DFT results

The Zn(Ga)–S(N) center in wurtzite gallium mononitride (Cs-symmetric defect, net charge 0) was studied in r2SCAN, where its average distance between the defect S atom and 3 neighboring Ga atoms equals 2.231 Å and its total spin moment m_spin equals 0 μB.